Computed values

Formula  Symmetry  System  Functional  Remark  Result
VCdMgO4  Cm, #8  -  PBEsol  doubtful  hole mass (harmonic mean over directions) 5.497 m_e
FeSeS  Pmn21, #31  -  vdW-DF-C09  -  hole mass (harmonic mean over directions) 0.859 m_e
Na2CdTe2  P3m1  -  PBEsol  -  hole mass (harmonic mean over directions) 0.255 m_e; shear modulus (Hill average) 10.58 GPa; Young's modulus (Hill average) 27.54 GPa; elastic constant C11 44.17 GPa; elastic constant C12 22.24 GPa
Zn2SrP2  P-3m1, #164  at 3 GPa  PBEsol+D3(BJ)  -  hole mass (harmonic mean over directions) 0.214 m_e
SnZn2SiAs2P2  P1, #1  -  LDA  -  hole mass (harmonic mean over directions) 0.196 m_e
ZrHf3Na2N6  Cm, #8  -  r2SCAN  doubtful  hole mass (harmonic mean over directions) 0.481 m_e
Al5P2AsBi2  C2  -  optB86b-vdW  -  hole mass (harmonic mean over directions) 0.226 m_e
ThNa2As2  P-3m1, #164  -  WC  doubtful  hole mass (harmonic mean over directions) 0.939 m_e
HfTi2Pt4Bi4  I-42m  -  PBEsol  -  hole mass (harmonic mean over directions) 0.636 m_e; shear modulus (Hill average) 38.03 GPa; Young's modulus (Hill average) 102.8 GPa; elastic constant C11 158.9 GPa; elastic constant C12 98.74 GPa
Al5P4Sb  I-4, #82  -  TPSS  -  hole mass (harmonic mean over directions) 0.351 m_e
Cd4STe3  Pmn21  -  HISS  -  hole mass (harmonic mean over directions) 0.351 m_e
TlNaRb2I4  P2/m, #10  -  AK13  doubtful  hole mass (harmonic mean over directions) 1.764 m_e
Sc3K3Se2STe3  Cm, #8  -  r²SCAN+D3(BJ)-ATM  -  hole mass (harmonic mean over directions) 0.367 m_e
Rb6Te2SeS  P3, #143  -  optB86b-vdW  doubtful  hole mass (harmonic mean over directions) 1.755 m_e
GaRbC2O6  R-3, #148  -  r²SCAN+D3(BJ)  doubtful  hole mass (harmonic mean over directions) 4.304 m_e
BaBiAsO6  P312  -  r2SCAN  doubtful  hole mass (harmonic mean over directions) 5.713 m_e